## a free-standing (001) film of 5 cation layers cut from β (C2/m) Ga2O3, indexed on a 12.2 × 3.0 × 5.8 Å cell, bare
r2SCAN+rVV10 results
remark: not checked against measurements
average bond length of 4-fold coordinated O at the surface with the higher vacuum level: 2.06 Å
mean QTAIM charge of O coordinated by 4 cations at the surface with the higher vacuum level: -1.30 e